Calculated properties

We ran rev-vdW-DF2 on Al in place of one Si atom in the top plane of the Mo/Si-terminated tetragonal MoSi2(110) surface and found that its Δz of Al from the topmost clean-surface atoms (positive outward) is 0.13 Å, its Al displacement from the ideal lattice site is 0.13 Å, its d_min(Al–Si) is 2.54 Å, its d_min(Al–Mo) is 2.71 Å, its AIM atomic charge q_Al is 1.49 e and its maximum relaxation distance of any host atom is 0.08 Å.
When one aluminum atom incorporated substitutionally on the titanium sublattice 1.0 Å beneath the C49-TiSi₂(021) surface terminated by silicon (axes a < c < b, Al relaxes off the site) is calculated with rev-vdW-DF2 (remark: the real surface would probably be partly covered by its own adatoms), the Δz of Al from the topmost clean-surface atoms (positive outward) is -0.24 Å, the Al displacement from the ideal lattice site is 0.85 Å, the d_min(Al–Si) is 2.48 Å, the AIM atomic charge q_Al is 1.45 e and the maximum relaxation distance of any host atom is 0.19 Å.
When Al-doped ferromagnetic Ni(100) (one Ni site substituted, 1.7 Å below the surface) is calculated with rev-vdW-DF2, the Δz of Al from the topmost clean-surface atoms (positive outward) is -1.69 Å, the Al displacement from the ideal lattice site is 0.00 Å, the d_min(Al–Ni) is 2.46 Å, the AIM atomic charge q_Al is 1.97 e, the change in the slab's magnetic moment is -2.5 μB and the maximum relaxation distance of any host atom is 0.04 Å.
When Al substituting for one Mo atom at a depth of 0.7 Å in Mo(111) is calculated with rev-vdW-DF2, the Δz of Al from the topmost clean-surface atoms (positive outward) is -0.65 Å, the Al displacement from the ideal lattice site is 0.08 Å, the d_min(Al–Mo) is 2.72 Å, the AIM atomic charge q_Al is 0.72 e and the maximum relaxation distance of any host atom is 0.08 Å.